First-principles data

r2SCAN+D4 predicts that tetragonal ZnCdO2 (P4/mmm, no. 123) (+1.2% uniaxial strain along [001]) has an electronic density of states near the Fermi level (within about 0.2 eV) of 0.048 states/eV per atom, an energy relative to the unstrained structure of 0.704 meV per atom and a uniaxial tensile stress (negative in compression) of 1.722 GPa.
WC predicts that trigonal WMoSi2C4 (P3m1, no. 156) (+2% uniaxial strain along [0001], other dimensions held) has an electronic density of states near the Fermi level (within about 0.2 eV) of 0.418 states/eV per atom.